Calculated properties

Task: estimate the r2SCAN result for Si at the Σ3(110) twist GB in bcc W (solute coverage of 1.17 nm⁻²) (remark: this method missed its lab check).
Answer: segregation energy from its most stable site in bulk W (negative if bound) (most stable site) -0.35 eV